- amorphous Ga-Zn oxide (Ga:Zn = 1:1), O atom (neighbours Ga at 1.85 Å (which has 4 O), Ga at 1.96 Å (5 O), Zn at 2.01 Å (4 O), Ga at 2.18 Å (5 O)), defect-free, quenched sample 5, 1 eV broadening, energy scale calibrated to ZnO's measured peak: LAK with a full core hole on r²SCAN geometries (remark: such values missed their lab check; a learned potential made the glass) oxygen K-edge XAS onset (0.25 Mb cross-section threshold) 532.62 eV, O K-edge absorption centroid position in the 528–548 eV window 538.80 eV, O K-edge XANES peak energy (peak 1 of 2) 534.9 eV, O K-edge absorption peak energy (2nd of 2 peaks) 540.0 eV
- gallium zinc oxide (amorphous, 1 Ga per 5 Zn), O atom (neighbours Ga at 1.88 Å (which has 4 O), Zn at 1.96 Å (4 O), Zn at 2.09 Å (4 O), Zn at 2.18 Å (4 O); 2.66 Å from the defect) at an O vacancy (charge +2; the missing O was bonded to 1 Ga and 2 Zn; nearest metals Zn at 2.3 Å, Zn at 2.6 Å, Zn at 2.7 Å, Zn at 2.7 Å and Ga at 3.1 Å), broadened by 1 eV, energy scale aligned to the experimental peak of ZnO: LAK with a full core hole on r²SCAN geometries (remark: such values missed their lab check; a learned potential made the glass; includes a lasting rearrangement of the glass) oxygen K-edge XAS onset (0.25 Mb cross-section threshold) 531.80 eV, O K-edge absorption centroid position in the 528–548 eV window 538.53 eV, O K-edge XANES peak energy (peak 1 of 3) 533.2 eV, O K-edge absorption peak energy (2nd of 3 peaks) 535.1 eV, oxygen K-edge NEXAFS peak position (3rd peak out of 3) 542.6 eV
- amorphous InGaZnO4 of low density (5.24 g/cm³), O atom (neighbours Ga at 1.85 Å (which has 4 O), Zn at 1.95 Å (4 O), In at 2.01 Å (5 O)), defect-free, quenched sample 6, 1 eV broadening, energy scale calibrated to ZnO's measured peak: LAK with a full core hole on r²SCAN geometries (remark: such values missed their lab check; a learned potential made the glass) oxygen K-edge XAS onset (0.25 Mb cross-section threshold) 531.78 eV, O K-edge absorption centroid position in the 528–548 eV window 538.50 eV, O K-edge XANES peak energy (peak 1 of 3) 534.4 eV, O K-edge absorption peak energy (2nd of 3 peaks) 537.0 eV, oxygen K-edge NEXAFS peak position (3rd peak out of 3) 543.1 eV
- gallium zinc oxide (amorphous, 1 Ga per 2 Zn), O atom (neighbours Ga at 1.86 Å (which has 4 O), Zn at 2.01 Å (4 O), Zn at 2.01 Å (4 O), Zn at 2.18 Å (4 O); 2.73 Å from the defect) at an O vacancy (charge +2; the missing O was bonded to 4 Zn; nearest metals Zn at 2.1 Å, Zn at 2.4 Å, Zn at 2.5 Å, Zn at 2.9 Å and Ga at 3.0 Å), broadened by 1 eV, energy scale aligned to the experimental peak of ZnO: r²SCAN with half a core hole (remark: such values missed their lab check; a learned potential made the glass; includes a lasting rearrangement of the glass) oxygen K-edge XAS onset (0.25 Mb cross-section threshold) 531.90 eV, O K-edge absorption centroid position in the 528–548 eV window 538.79 eV, O K-edge XANES peak energy (peak 1 of 2) 535.4 eV, O K-edge absorption peak energy (2nd of 2 peaks) 537.7 eV
- indium gallium oxide (amorphous, 1 In per 1 Ga), O atom (neighbours Ga at 2.01 Å (which has 5 O), In at 2.12 Å (5 O), In at 2.16 Å (5 O), In at 2.32 Å (5 O); 2.4 Å from the defect) at an O vacancy (charge +2; the missing O was bonded to 1 In and 2 Ga; nearest metals Ga at 1.9 Å, Ga at 2.1 Å, In at 2.4 Å, In at 3.4 Å and In at 3.6 Å), broadened by 1 eV, energy scale aligned to the experimental peak of ZnO: r²SCAN with a full core hole (remark: such values missed their lab check; a learned potential made the glass) oxygen K-edge XAS onset (0.25 Mb cross-section threshold) 532.06 eV, O K-edge absorption centroid position in the 528–548 eV window 538.33 eV, O K-edge XANES peak energy (peak 1 of 3) 533.5 eV, O K-edge absorption peak energy (2nd of 3 peaks) 538.0 eV, oxygen K-edge NEXAFS peak position (3rd peak out of 3) 545.1 eV
- gallium zinc oxide (amorphous, 2 Ga per 1 Zn), O atom (neighbours Ga at 1.84 Å (which has 4 O), Ga at 1.87 Å (4 O), Ga at 2.05 Å (5 O), Zn at 2.37 Å (6 O)), undefected host, quenched structure no. 3, broadening width 1 eV, energies corrected to reproduce the experimental peak in ZnO: LAK with a full core hole on r²SCAN geometries (remark: such values missed their lab check; a learned potential made the glass) oxygen K-edge XAS onset (0.25 Mb cross-section threshold) 532.93 eV, O K-edge absorption centroid position in the 528–548 eV window 538.68 eV, O K-edge XANES peak energy (peak 1 of 2) 534.9 eV, O K-edge absorption peak energy (2nd of 2 peaks) 539.8 eV
- amorphous multicomponent oxide with In, Ga and Zn cations in a mole ratio of 2:3:1, O atom (neighbours Ga at 1.82 Å (which has 5 O), Ga at 1.86 Å (5 O), In at 2.07 Å (5 O); 3.01 Å from the defect) at an O vacancy (charge 0; the missing O was bonded to 1 In and 2 Ga; nearest metals Ga at 1.6 Å, Ga at 1.6 Å, In at 2.3 Å, Ga at 3.5 Å and Ga at 3.8 Å), broadened by 1 eV, energy scale aligned to the experimental peak of ZnO: LAK with a full core hole on r²SCAN geometries (remark: such values missed their lab check; a learned potential made the glass) oxygen K-edge XAS onset (0.25 Mb cross-section threshold) 531.53 eV, O K-edge absorption centroid position in the 528–548 eV window 539.25 eV, O K-edge XANES peak energy (peak 1 of 4) 534.2 eV, O K-edge absorption peak energy (2nd of 4 peaks) 536.6 eV, oxygen K-edge NEXAFS peak position (3rd peak out of 4) 539.5 eV, photon energy of the 4th of 4 absorption maxima at the oxygen K edge 541.7 eV
- amorphous multicomponent oxide with In, Ga and Zn cations in a mole ratio of 3:2:1, O atom (of a hydroxyl; neighbours Ga at 2.02 Å (which has 5 O), In at 2.17 Å (6 O), In at 2.21 Å (6 O); H at 0.994 Å; 0.99 Å from the defect) at interstitial H (charge +1; as a hydroxyl; nearest metals Ga at 2.4 Å, Ga at 2.6 Å, Ga at 2.6 Å, In at 2.6 Å and In at 2.9 Å), broadened by 1 eV, energy scale aligned to the experimental peak of ZnO: r²SCAN with half a core hole (remark: such values missed their lab check; a learned potential made the glass) oxygen K-edge XAS onset (0.25 Mb cross-section threshold) 533.73 eV, O K-edge absorption centroid position in the 528–548 eV window 540.60 eV, O K-edge XANES peak energy (peak 1 of 4) 535.5 eV, O K-edge absorption peak energy (2nd of 4 peaks) 538.0 eV, oxygen K-edge NEXAFS peak position (3rd peak out of 4) 540.9 eV, photon energy of the 4th of 4 absorption maxima at the oxygen K edge 542.6 eV